Within HSE, a lithium-for-gallium substitution (Li_Ga) in GaCuY2 [P4/mmm] (1 in 8) is found to have a DOS near E_F (about ±0.4 eV) of 0.557 states/eV per atom.
Within r²SCAN, Hg6TeSSe4 [Cm] is found to have a compression modulus of 49 GPa.